Calculated properties

Tl₃Pu₂TiS₆ [C2/m] by r2SCAN meta-GGA -> number of electrons in occupied 3d states per Ti atom 2.6, centre of gravity of the occupied Ti 3d states with respect to the top of the valence band -2.52 eV, number of electrons in occupied 3p states per S atom 4.6, centre of gravity of the occupied S 3p states with respect to the top of the valence band -3.37 eV
Cs₄TlCa₃F₁₂ [Im-3m] by r2SCAN meta-GGA -> number of electrons in occupied 2p states per F atom 5.8, centre of gravity of the occupied F 2p states with respect to the top of the valence band -3.82 eV
Na2PaNpTe4 [P2/m] by r2SCAN+rVV10 -> number of electrons in occupied 6d states per Pa atom 2.5, number of electrons in occupied 5f states per Pa atom 1.9, band center ε_5f − EF of occupied Pa states -0.81 eV, number of electrons in occupied 6d states per Np atom 2.1, number of electrons in occupied 5f states per Np atom 4.2, band center ε_5f − EF of occupied Np states -1.45 eV
Ag5GaSn [C2/c] by r2SCAN meta-GGA -> number of electrons in occupied 5s states per Sn atom 1.6, band center ε_5s − EF of occupied Sn states -7.49 eV, number of electrons in occupied 5p states per Sn atom 3.1, band center ε_5p − EF of occupied Sn states -3.28 eV